Q: What does PET-OMat-S (machine-learned potential) give for a Cs-on-K substitution (Cs_K) in ordered K0.5Na0.5C (Pnma, #62) (1 in 8)?
A: The substitution energy is 0.35 eV.